{"compound": "baddeleyite-type HfO2", "system": "Bi substitutional on Hf, total magnetic moment 0 μB for q = +1 and 1 μB for q = 0", "method": "DFT-HSE06", "remark": "one charge is never the lowest (negative U); such values missed their lab check", "relaxation energy in charge state +1, from the equilibrium geometry of charge state 0 [eV]": 1.05, "Huang–Rhys factor for lattice relaxation after the charge-state change 0 → +1, evaluated in charge state +1": 18, "effective phonon frequency ħΩ for charge state +1 in the +1/0 configuration coordinate diagram [meV]": 54, "relaxation energy in charge state 0, from the equilibrium geometry of charge state +1 [eV]": 1.15, "Huang–Rhys factor for lattice relaxation after the charge-state change +1 → 0, evaluated in charge state 0": 20, "effective phonon frequency ħΩ for charge state 0 in the +1/0 configuration coordinate diagram [meV]": 52}
{"compound": "β-N4Si3", "system": "Hg substitutional on Si, total magnetic moment 1 μB for q = -1 and 0 μB for q = -2", "method": "HISS", "remark": "such values missed their lab check", "relaxation energy in charge state -1, from the equilibrium geometry of charge state -2 [eV]": 0.61, "Huang–Rhys factor for lattice relaxation after the charge-state change -2 → -1, evaluated in charge state -1": 12, "effective phonon frequency ħΩ for charge state -1 in the -1/-2 configuration coordinate diagram [meV]": 39, "relaxation energy in charge state -2, from the equilibrium geometry of charge state -1 [eV]": 0.69, "Huang–Rhys factor for lattice relaxation after the charge-state change -1 → -2, evaluated in charge state -2": 13, "effective phonon frequency ħΩ for charge state -2 in the -1/-2 configuration coordinate diagram [meV]": 44}
{"compound": "diamond cubic Si", "space_group": "Fd-3m", "system": "vacancy of Si next to interstitial F, net spin 0 μB at charge +1 and 1 μB at charge 0", "method": "DD-r2SCAN", "remark": "such values missed their lab check", "relaxation energy in charge state +1, from the equilibrium geometry of charge state 0 [eV]": 0.18, "Huang–Rhys factor for lattice relaxation after the charge-state change 0 → +1, evaluated in charge state +1": 14, "effective phonon frequency ħΩ for charge state +1 in the +1/0 configuration coordinate diagram [meV]": 12, "relaxation energy in charge state 0, from the equilibrium geometry of charge state +1 [eV]": 0.01, "Huang–Rhys factor for lattice relaxation after the charge-state change +1 → 0, evaluated in charge state 0": 1.2, "effective phonon frequency ħΩ for charge state 0 in the +1/0 configuration coordinate diagram [meV]": 11}